With r²SCAN, we obtain for orthorhombic NiCuCa<sub>2</sub>N<sub>2</sub> (No. 47) an atomic volume of 14.9 Å^3/atom. With r2SCAN+rVV10, we obtain for Chevrel-phase Mo<sub>3</sub>Te<sub>4</sub> a lowest plasma frequency ω<sub>p</sub> along any direction of 0.82 eV, a maximum directional plasma frequency ω<sub>p</sub>,max of 1.29 eV, an a-axis plasma frequency of 1.29 eV, a plasma frequency along the b axis of 1.29 eV, a c-axis plasma frequency of 0.82 eV and a Fermi velocity (RMS average) of 2.00 10⁵ m/s. Calculations on rhombohedral ZnHoAsO (No. 166) with the Bethe-Salpeter equation for an X-ray absorption spectrum (on r2SCAN's bands) yield a BSE-calculated cross-section σ at the first peak of the oxygen K-edge NEXAFS spectrum of 1.52 Mb. With r²SCAN, we obtain for monoclinic IrMgO<sub>4</sub> (No. 13) an E<sub>form</sub> of -1.46 eV atom⁻¹. With r2SCAN+rVV10, we obtain for anti-Ruddlesden–Popper Ca<sub>4</sub>As<sub>2</sub>O an atomic volume of 22.4 Å^3/atom. With HSE06, we obtain for orthorhombic RuAs<sub>3</sub>O<sub>7</sub> (No. 20) a calculated E<sub>gap</sub> of 0.00 eV. With r²SCAN, we obtain for trigonal Bi<sub>4</sub>Pt<sub>3</sub>Te<sub>2</sub> (No. 157) a mean interband contribution to Im ε between 800 and 2500 nm of 44.8, an average C<sub>abs</sub>/V of a small sphere in water (λ = 700–1350 nm) of 4.7 μm² per μm³ and an average C<sub>abs</sub>/V of a small sphere in water (λ = 400–700 nm) of 14.5 μm² per μm³. Calculations on hexagonal GaNbScC (No. 186) with linear response in r2SCAN yield an EPC constant λ of 0.33. With r2SCAN+U, we obtain for triclinic V<sub>16</sub>Bi<sub>3</sub>O<sub>32</sub> (No. 1) (remark: the magnetic order is undecided) a maximum magnetic moment on an individual atom of 1.39 μ_B, a magnetisation μ<sub>0M</sub> of 0.46 T and an energy of the lowest non-ferromagnetic order relative to the ferromagnetic state of 1 meV per magnetic atom. Calculations on monoclinic As<sub>4</sub>S<sub>4</sub> (No. 15) with r2SCAN+rVV10 yield a crystal density of 3.54 g/cm3, a formation energy with respect to competing phases of -8 meV per atom and a cohesive energy of 3.23 eV atom⁻¹. When As4S4 (realgar, P21/c) is measured, the density is 3.6 g/cm³ (specific gravity of mineral). Calculations on tetragonal SnInCuSe<sub>4</sub> (No. 82) with r2SCAN+rVV10 yield a net magnetic moment μ of 0.00 μB/atom. With Boltzmann equation in r2SCAN, we obtain for rhombohedral YGd<sub>3</sub>O<sub>6</sub> (No. 148) (remark: without scattering by spins) a max/min LTC anisotropy at 300 K (DFT-r2SCAN + BTE) of 1.10, a smallest eigenvalue of the κ<sub>L</sub> tensor at 300 K (r2SCAN-BTE) of 9.52 W/m-K, an average lattice thermal conductivity at 300 K from the Boltzmann transport equation with r2SCAN of 10.13 W/m-K and an average lattice thermal conductivity at 300 K for a grain size of 20 nm (r2SCAN) of 2.77 W/m-K.